* Ca5Bi6O8Cl12 (Immm): derived from AMSET without the carriers' screening of phonons (r²SCAN's bands fitted to HSE06's, with spin-orbit coupling), and from the phonons' Boltzmann equation (r²SCAN) n-type zT_max at 900 K with κ_lat extrapolated from 300 K 0.2
* ScSb3Te6 (R-3m): derived from AMSET without the carriers' screening of phonons (r²SCAN's bands fitted to HSE06's, with spin-orbit coupling), and from the phonons' Boltzmann equation (r²SCAN+rVV10) n-type zT_max at 900 K with κ_lat extrapolated from 300 K 1.579
* lanthanum silver tin sulfide La3AgSnS7 (P63): derived from AMSET without the carriers' screening of phonons (r²SCAN's bands fitted to HSE06's, with spin-orbit coupling), and from the phonons' Boltzmann equation (r²SCAN+rVV10) n-type zT_max at 900 K with κ_lat extrapolated from 300 K 0.406
* barium gold tin sulfide BaAu2SnS4 (I222): derived from AMSET without the carriers' screening of phonons (r²SCAN's bands fitted to HSE06's, with spin-orbit coupling), and from the phonons' Boltzmann equation (r²SCAN+rVV10) n-type zT_max at 900 K with κ_lat extrapolated from 300 K 0.42
* rocksalt BaPo: derived from AMSET without the carriers' screening of phonons (r²SCAN's bands fitted to HSE06's, with spin-orbit coupling), and from the phonons' Boltzmann equation (r²SCAN) n-type zT_max at 900 K with κ_lat extrapolated from 300 K 0.529
* monoclinic Ga2S3 (Cc): derived from AMSET without the carriers' screening of phonons (r²SCAN's bands fitted to HSE06's, with spin-orbit coupling), and from the phonons' Boltzmann equation (r²SCAN) n-type zT_max at 900 K with κ_lat extrapolated from 300 K 0.116
* thallium indium sulfide TlIn5S7 (P21/m): derived from AMSET without the carriers' screening of phonons (r²SCAN's bands fitted to HSE06's, with spin-orbit coupling), and from the phonons' Boltzmann equation (r²SCAN+rVV10) n-type zT_max at 900 K with κ_lat extrapolated from 300 K 0.944
* bismuth cadmium selenide Bi4CdSe7 (P-3m1): derived from AMSET without the carriers' screening of phonons (r²SCAN's bands fitted to HSE06's, with spin-orbit coupling), and from the phonons' Boltzmann equation (r²SCAN+rVV10) n-type zT_max at 900 K with κ_lat extrapolated from 300 K 0.316
* Ag2InAlSe2S2 (C2): derived from AMSET without the carriers' screening of phonons (r²SCAN's bands fitted to HSE06's, with spin-orbit coupling), and from the phonons' Boltzmann equation (r²SCAN) n-type zT_max at 900 K with κ_lat extrapolated from 300 K 1.137
* Y3GaS6 (Cmc21): derived from AMSET without the carriers' screening of phonons (r²SCAN's bands fitted to HSE06's, with spin-orbit coupling), and from the phonons' Boltzmann equation (r²SCAN+rVV10) n-type zT_max at 900 K with κ_lat extrapolated from 300 K 0.383
* rubidium magnesium phosphide RbMg4P3 (P4/mmm): derived from AMSET without the carriers' screening of phonons (r²SCAN's bands fitted to HSE06's, with spin-orbit coupling), and from the phonons' Boltzmann equation (r²SCAN+rVV10) n-type zT_max at 900 K with κ_lat extrapolated from 300 K 0.4
* sodium indium sulfide NaInS2 (R-3m): derived from AMSET without the carriers' screening of phonons (r²SCAN's bands fitted to HSE06's, with spin-orbit coupling), and from the phonons' Boltzmann equation (r²SCAN+rVV10) n-type zT_max at 900 K with κ_lat extrapolated from 300 K 0.562
* ordered Hg0.25Zn0.75S (Pmn21): derived from AMSET without the carriers' screening of phonons (r²SCAN's bands fitted to HSE06's, with spin-orbit coupling), and from the phonons' Boltzmann equation (r²SCAN) n-type zT_max at 900 K with κ_lat extrapolated from 300 K 0.245
* La2MgPtO6 (P21/c): derived from AMSET without the carriers' screening of phonons (r²SCAN's bands fitted to HSE06's, with spin-orbit coupling), and from the phonons' Boltzmann equation (r²SCAN) n-type zT_max at 900 K with κ_lat extrapolated from 300 K 0.1199